Compound & Symmetry & Case & Functional & Remark & Result \\
\hline
La3 N1 O1 S2 & C2/m & S$_\text{O}$ & HSE06 hybrid DFT & - & ε(+1/+2) − E$_{v}$ 0.02 eV; E$_{c}$ − ε(+1/+2) 2.91 eV; ε(0/+1) − E$_{v}$ 0.51 eV; donor ionization energy (0/+1) 2.41 eV \\
wurtzite ZnO & P63mc & Ga on Zn's site next to Na on Zn's site & r2SCAN meta-GGA & - & lowest obtained energy ΔE$_{min}$ at 4.56 Å defect spacing and charge 0, measured from the closest-pair configuration 0.19 eV \\
MgTe & F-43m & O on Te's site, in the growth that favours it most & r2SCAN+rVV10 with HSE06 band edges & - & E$_{form}$ (E$_{F}$ at midgap) 2.37 eV \\
chalcopyrite GaAs$_{0.5}$P$_{0.5}$ & I-42d & Cr$_\text{Ga}$ & r2SCAN with HSE06 band edges & - & zero-phonon line for electron capture in charge state 0 1.04 eV; Franck–Condon shift for electron capture at charge 0 0.19 eV; mean phonon energy E$_{ph}$ for capture of an electron by the 0 charge state 24 meV; lower bound on the electron–phonon coupling strength (Huang–Rhys S) for electron capture at defect charge 0 7.9; classical electron capture barrier ΔE$_{b}$ (initial charge 0) 0.94 eV; emission maximum assuming radiative electron capture by a center of charge 0 0.85 eV \\
rutile stannic oxide & P4$_{2}$/mnm & H$_\text{i}$-V$_\text{O}$ pair & HSE06 hybrid DFT & the atom fills the vacancy & binding energy E$_{b}$ ((V$_\text{O}$–H$_\text{i}$)$^{+1}$ formed from V$_\text{O}^{0}$ + H$_\text{i}^{+1}$, energy cost of separating the pair) 0.59 eV \\
ordered Sr$_{0.8}$Ca$_{0.2}$O & I4/m & Cr$_\text{Ca}$ & r2SCAN with HSE06 band edges & further charges may be stable & ε(+3/+4) − E$_{v}$ 0.45 eV; E$_{c}$ − ε(+3/+4) 4.44 eV; ε(+2/+3) − E$_{v}$ 1.13 eV; E$_{c}$ − ε(+2/+3) 3.76 eV; ε(+1/+2) − E$_{v}$ 1.72 eV; E$_{c}$ − ε(+1/+2) 3.17 eV \\
Ca2 Cr1 Hf1 O6 & P2$_{1}$/c & (10-1) face, O-terminated, with O and O beneath, from the bulk band edges & r2SCAN+U & - & electron affinity 4.83 eV \\
Ag$_{0.125}$Cu$_{0.875}$InSe$_{2}$ & I-42d & statistically disordered mixed crystal & r2SCAN+rVV10 & - & mean separation between nearest-neighbor silver and selenium atoms 2.60 Å; mean separation between nearest-neighbor copper and selenium atoms 2.41 Å \\
RuP & Pnma & neutral P vacancy, P-rich & r2SCAN meta-GGA & - & formation enthalpy 2.38 eV \\
Al3 Ca2 Si4 & Cmc2$_{1}$ & (010) face, terminated by 2 Si, with Al beneath & r2SCAN meta-GGA & - & mean tensile surface stress (τ$_{11}$ + τ$_{22}$)/2 0.3 N/m \\
Sr2CuSi & R3m & - & r2SCAN+rVV10 & - & first-neighbor distance r(Cu–Si) 2.43 Å; first-neighbor distance r(Sr–Cu) 3.20 Å; first-neighbor distance r(Sr–Si) 3.20 Å \\
orthorhombic calcium hydride & - & Li$_\text{i}$, optimal growth conditions for forming the defect & r2SCAN with HSE06 band edges & - & energy of formation for net charge +1 with the electron chemical potential at the VBM -1.56 eV; energy of formation for net charge 0 with the electron chemical potential at the VBM 2.41 eV \\
Nb$_{3}$Sn$_{0.25}$Rh$_{0.75}$ & Pm-3n & statistically disordered mixed crystal & r2SCAN meta-GGA & - & formation energy from the elements -0.28 eV per atom \\
Al1 As2 Cs3 & P2$_{1}$/c & (001) face, Cs-terminated, with Cs and As beneath & r2SCAN+rVV10 & - & surface energy γ 0.32 J/m² \\
wurtzite beryllium selenide & - & Li$_\text{Be}$, optimal growth conditions for forming the defect & r2SCAN with HSE06 band edges & further charges may be stable & energy of formation for net charge 0 with the electron chemical potential at the VBM 1.47 eV; energy of formation for net charge -1 with the electron chemical potential at the VBM 1.69 eV \\
romarchite (stannous oxide) & - & H$_\text{i}$-K$_\text{Sn}$ pair & HSE06 hybrid DFT & - & binding energy E$_{b}$ (p-type limit, E$_{F}$ = E$_{v}$, energy cost of separating the pair) 0.58 eV; binding energy E$_{b}$ (E$_{F}$ = E$_{v}$ + E$_{g}$/2, energy cost of separating the pair) 0.58 eV; binding energy E$_{b}$ (n-type limit, E$_{F}$ = E$_{c}$, energy cost of separating the pair) 0.58 eV; binding energy E$_{b}$ (neutral pair from neutral constituents, energy cost of separating the pair) 1.19 eV \\